Crystal & Symmetry & Theory & Remark & Electronic DOS in a window of about ±0.4 eV centered on the Fermi energy [states/eV per atom] \\
\hline
Mg7Sb & P-6m2, No. 187 & hybrid DFT (HSE06) & doubtful & 0.329 \\